{"formula": "amorphous Al2O3 with 7.2 OH per nm²", "case": "tricarbonyl(cycloheptatriene)molybdenum adsorbed on a full inhibitor layer of acetylacetone (enol) (bound by Hacac + OH* → C5H7O2* + H2O; 3.6 per nm²), 1.11 nm² cell, gas at 10 Pa", "xc": "transition-state theory on HSE06-D3(BJ)//r²SCAN+rVV10", "remark": "not checked against measurements; one patch of a glass that a learned potential made; the slab has a lower form; with estimated vibrations", "base-10 logarithm of the equilibrium fractional coverage of the intact adsorbate at 250 °C, without reactions": -8.0}
{"formula": "bare platinum(111)", "case": "MoO2Br2 adsorbed, 1.07 nm² cell, gas at 10 Pa", "xc": "transition-state theory on optB88-vdW//r²SCAN+rVV10", "remark": "not checked against measurements; its electronic state is in doubt; the adsorbed molecule has a nearly broken bond", "base-10 logarithm of the equilibrium fractional coverage of the intact adsorbate at 250 °C, without reactions": -0.1}
{"formula": "pristine (100) surface of TiN", "case": "MoO2Br2 adsorbed on a full inhibitor layer of aniline (bound by aniline → C6H6N* + ½ H2; 4.5 per nm²), less one molecule per cell,, 1.78 nm² cell, gas at 10 Pa", "xc": "transition-state theory on rev-vdW-DF2//r²SCAN+rVV10", "remark": "not checked against measurements; with estimated vibrations", "base-10 logarithm of the equilibrium fractional coverage of the intact adsorbate at 400 °C, without reactions": 0.0}
{"formula": "amorphous Ta2O5 with 4.7 OH/nm²", "case": "Mo(CO)6 adsorbed, 1.27 nm² cell, gas at 10 Pa", "xc": "transition-state theory on r²SCAN+rVV10", "remark": "not checked against measurements; one patch of a glass that a learned potential made; the slab has a lower form", "base-10 logarithm of the equilibrium fractional coverage of the intact adsorbate at 250 °C, without reactions": -6.3}
{"formula": "bare cobalt(0001)", "case": "bis(ethylcyclopentadienyl)ruthenium adsorbed, 0.84 nm² cell, gas at 10 Pa", "xc": "transition-state theory on optB88-vdW//r²SCAN+rVV10", "remark": "not checked against measurements; a lower, reacted state exists; crowded by its periodic images", "base-10 logarithm of the equilibrium fractional coverage of the intact adsorbate at 250 °C, without reactions": -2.7}
{"formula": "amorphous HfO2 with 6.7 OH per nm², carrying the product of O-H* + RuO4 → O-RuO3(OH)*", "case": "H2 adsorbed, 1.19 nm² cell, gas at 10 Pa", "xc": "transition-state theory on rev-vdW-DF2//r²SCAN+rVV10", "remark": "not checked against measurements; one patch of a glass that a learned potential made", "base-10 logarithm of the equilibrium fractional coverage of the intact adsorbate at 250 °C, without reactions": -7.2}
{"formula": "methyl-functionalized amorphous SiO2 (model of SiOCH) with 2.8 Si-CH3/nm² and 1.4 OH/nm²", "case": "(2,4-dimethylpentadienyl)(ethylcyclopentadienyl)ruthenium adsorbed on a full inhibitor layer of bis(dimethylamino)dimethylsilane (bound by SiMe2(NMe2)2 + H* → SiC4H12N* + C2H7N; 0.7 per nm²), 1.45 nm² cell, gas at 10 Pa", "xc": "transition-state theory on r²SCAN+rVV10", "remark": "not checked against measurements; one patch of a glass that a learned potential made; the slab may have a lower form; with estimated vibrations", "base-10 logarithm of the equilibrium fractional coverage of the intact adsorbate at 250 °C, without reactions": -8.8}
{"formula": "amorphous Si3N4 surface with 4.3 NH2 nm⁻² and 4.3 NH nm⁻²", "case": "MoCl5 adsorbed on a full inhibitor layer of acetylacetone (enol) (bound by Hacac + NH2* → C5H7O2* + NH3; 3.4 per nm²), 1.16 nm² cell, gas at 10 Pa", "xc": "transition-state theory on rev-vdW-DF2//r²SCAN+rVV10", "remark": "not checked against measurements; one patch of a glass that a learned potential made; the slab has a lower form; with estimated vibrations", "base-10 logarithm of the equilibrium fractional coverage of the intact adsorbate at 400 °C, without reactions": -5.3}
{"formula": "bare molybdenum(110)", "case": "HfCl4 adsorbed, 1.12 nm² cell, gas at 10 Pa", "xc": "transition-state theory on r²SCAN+rVV10", "base-10 logarithm of the equilibrium fractional coverage of the intact adsorbate at 250 °C, without reactions": 0.0}
{"formula": "hydroxylated monoclinic ZrO2(-111), with 4.5 bridging OH per nm²", "case": "MoO2Cl2 adsorbed on a full inhibitor layer of acetic acid (bound by AcOH + OH* → C2H3O2* + H2O; 4.5 per nm²), 1.33 nm² cell, gas at 10 Pa", "xc": "transition-state theory on optB88-vdW//r²SCAN+rVV10", "remark": "not checked against measurements; with estimated vibrations", "base-10 logarithm of the equilibrium fractional coverage of the intact adsorbate at 400 °C, without reactions": -2.9}
{"formula": "bare ruthenium(0001)", "case": "RuO4 adsorbed on a full inhibitor layer of trichloro(propyl)silane (bound by Si(nPr)Cl3 → SiC3H7Cl* + 2 Cl*; 1.3 per nm²), 1.57 nm² cell, gas at 10 Pa", "xc": "transition-state theory on r²SCAN+rVV10", "remark": "not checked against measurements; with estimated vibrations", "base-10 logarithm of the equilibrium fractional coverage of the intact adsorbate at 250 °C, without reactions": 0.0}
{"formula": "amorphous TiO2 with 4.1 OH/nm²", "case": "tetrakis(dimethylamido)hafnium adsorbed on a full inhibitor layer of (dimethylamino)trimethylsilane (bound by SiMe3(NMe2) + H* → SiC3H9* + C2H7N; 3.4 per nm²), 1.46 nm² cell, gas at 10 Pa", "xc": "transition-state theory on optB88-vdW//r²SCAN+rVV10", "remark": "not checked against measurements; one patch of a glass that a learned potential made; with estimated vibrations", "base-10 logarithm of the equilibrium fractional coverage of the intact adsorbate at 250 °C, without reactions": -7.6}
{"formula": "Cu2O(100) with 5.6 bridging OH per nm² (a model of copper's native oxide)", "case": "MoCl5 adsorbed on a full inhibitor layer of butylphosphonic acid (bound by BuPO3H2 + OH* → PC4H10O3* + H2O; 5.6 per nm²), 1.43 nm² cell, gas at 10 Pa", "xc": "transition-state theory on HSE06-D3(BJ)//r²SCAN+rVV10", "remark": "not checked against measurements; its electronic state is in doubt; the adsorbed precursor is ionized, so this holds only at about one per cell; with estimated vibrations", "base-10 logarithm of the equilibrium fractional coverage of the intact adsorbate at 400 °C, without reactions": -9.2}
{"formula": "bare copper(111)", "case": "tricarbonyl(trimethylenemethane)ruthenium adsorbed on a full inhibitor layer of ethanethiol (bound by EtSH → C2H5S* + ½ H2; 6.1 per nm²), 1.48 nm² cell, gas at 10 Pa", "xc": "transition-state theory on optB88-vdW//r²SCAN+rVV10", "remark": "not checked against measurements; with estimated vibrations", "base-10 logarithm of the equilibrium fractional coverage of the intact adsorbate at 250 °C, without reactions": -10.5}
{"formula": "bare tungsten(110)", "case": "bis(ethylcyclopentadienyl)ruthenium adsorbed, 1.13 nm² cell, gas at 10 Pa", "xc": "transition-state theory on r²SCAN+rVV10", "remark": "crowded by its periodic images; the adsorbed molecule has a nearly broken bond", "base-10 logarithm of the equilibrium fractional coverage of the intact adsorbate at 250 °C, without reactions": 0.0}
{"formula": "bare (001) face of TiSi2 in the C54 structure (Strukturbericht notation)", "case": "tetrakis(dimethylamido)hafnium adsorbed on a full inhibitor layer of bis(dimethylamino)dimethylsilane (bound by SiMe2(NMe2)2 → SiC4H12N* + C2H6N*; 1.3 per nm²), less one molecule per cell,, 1.57 nm² cell, gas at 10 Pa", "xc": "transition-state theory on r²SCAN+rVV10", "remark": "not checked against measurements; the slab has a lower form; with estimated vibrations", "base-10 logarithm of the equilibrium fractional coverage of the intact adsorbate at 250 °C, without reactions": 0.0}
{"formula": "amorphous WO3 with 4.1 × 10¹⁴ OH/cm² (model of W native oxide)", "case": "(1,3-cyclohexadiene)(p-cymene)ruthenium adsorbed, 1.46 nm² cell, gas at 10 Pa", "xc": "transition-state theory on HSE06-D3(BJ)//r²SCAN+rVV10", "remark": "not checked against measurements; an electron probably moves on adsorption; its electronic state is in doubt; one patch of a glass that a learned potential made; the adsorbed molecule is an ion", "base-10 logarithm of the equilibrium fractional coverage of the intact adsorbate at 250 °C, without reactions": -3.8}
{"formula": "a-MoO3 surface (4.1 OH nm⁻²) representing the native oxide of molybdenum", "case": "MoO2Cl2 adsorbed on a full inhibitor layer of aniline (bound by aniline + OH* → C6H6N* + H2O; 2.7 per nm²), less one molecule per cell,, 1.46 nm² cell, gas at 10 Pa", "xc": "transition-state theory on optB88-vdW//r²SCAN+rVV10", "remark": "not checked against measurements; a structure isn't fully relaxed; one patch of a glass that a learned potential made; with estimated vibrations", "base-10 logarithm of the equilibrium fractional coverage of the intact adsorbate at 400 °C, without reactions": -4.6}